Simulation summary

Crystal	Space group	System	Theory	Result
ordered NiGe$_{0.5}$Si$_{0.5}$	P2$_{1}$/m	neutral Ni monovacancy, 2e site (0.0, 0.25, 0.3), under Ni-rich conditions	r²SCAN	formation energy before geometry optimization 1.90 eV; Δμ$_{tot}$ 0.0 μ_B
InCa$_{11}$Sb$_{9}$ (100) surface	Iba2	terminated by 2 Ca, with Sb beneath, from the bulk band edges	r2SCAN+rVV10	ionization potential (IP) 3.80 eV